Calculated properties

crystal	method	remark	result
fragmentation of adsorbed Al(C2H5)Cl2 into AlCl2 and C2H5 adspecies on Al-terminated Al3Ti(110)	r2SCAN+rVV10//rev-vdW-DF2	the same calculation in rev-vdW-DF2 missed its lab check; the top lies below the separated reactants or products	forward barrier Ea,fwd, referenced to the adsorbed reactant 0.38 eV; energy of the activated complex relative to the reactant in the gas phase -1.55 eV
splitting of CH3CO* into co-products CH3* and CO* on the (110) face of tungsten	RPBE//rev-vdW-DF2	-	forward barrier Ea,fwd, referenced to the adsorbed reactant 1.49 eV
splitting of CHNC(CH3)NC* into co-products CH3C(N)NC* and CH* on the (111) face of iridium	optB88-vdW//rev-vdW-DF2	the same calculation in rev-vdW-DF2 missed its lab check	forward barrier Ea,fwd, referenced to the adsorbed reactant 1.50 eV
NH2N(a) → NH2(a) + N(a) on the Ru(10-11) facet	rev-vdW-DF2	this method missed its lab check	forward barrier Ea,fwd, referenced to the adsorbed reactant 0.54 eV